crystal & symmetry & system & method & remark & highest Γ-point phonon frequency [cm^-1] \\
\hline
Sr$_3$Sc$_2$Ag$_2$O$_5$Se$_2$ & I4/mmm, #139 & - & r²SCAN & without LO-TO splitting & 755 \\
TaRhNiAu & I-4m2, #119 & - & HSE06 & without LO-TO splitting & 206 \\
ordered Sr$_{0.5}$Ca$_{0.5}$Rh$_2$Sn$_2$ & Cmmm, #65 & +1.5% uniaxial strain along [001] & PBEsol & without LO-TO splitting & 230 \\
Ba$_2$Lu$_2$AgAuSe$_2$Te$_4$ & Amm2, #38 & - & PET-OMAD-S (machine-learned potential) & without LO-TO splitting & 169 \\
Rh$_2$Co$_3$Ni & C2/m, #12 & -1% uniaxial strain along [001] & PBEsol & without LO-TO splitting & 281 \\
CrB-type yttrium monosilicide & - & -1.5% biaxial strain in the (100) plane & PBEsol & without LO-TO splitting & 369 \\
In$_3$Ga$_3$P$_4$Sb$_2$ & P3m1, #156 & - & PBEsol & without LO-TO splitting & 353 \\
ordered Mg$_{0.5}$Hg$_{0.5}$S & Pmc2$_1$, #26 & - & PBEsol & without LO-TO splitting & 346 \\
BaAu$_2$P$_4$ & Fddd, #70 & - & MACE-MPA-0 (machine-learned potential) & without LO-TO splitting & 368 \\
ordered In$_{0.6}$Ga$_{0.4}$As$_{0.8}$Sb$_{0.2}$ & R3m, #160 & - & optPBE-vdW & without LO-TO splitting & 238 \\
V$_4$GaGe & P4/mmm, #123 & +2% biaxial strain in the (001) plane, other dimensions held & HSE06 & without LO-TO splitting & 345 \\
ordered Ta$_{0.25}$Nb$_{0.75}$VAl & Pmm2, #25 & - & PBEsol & without LO-TO splitting & 513 \\